{"compound": "bare Ge(100), with buckled dimers (p(2×2))", "system": "surface Ge atom (bonded to 3 Ge, and to I of the adsorbate; 0.7 Å below the adsorbate-free surface's top heavy atom; one of 4 alike) beside reacted SiI4 (split into I2Si (on Ge) and 2 × I (on Ge)), coverage 0.78 per nm²", "method": "PBEsol ΔSCF on r2SCAN+rVV10 geometries", "remark": "its lab check passed, but had no case like this; a 3p hole stands in for the 3d one; other products may be lower", "Ge 3d5/2 BE (vs. E_vac of the adsorbate-free surface, one-point calibration to experiment) [eV]": 34.03, "Ge 3d5/2 binding energy shift relative to the substrate peak [eV]": 0.20}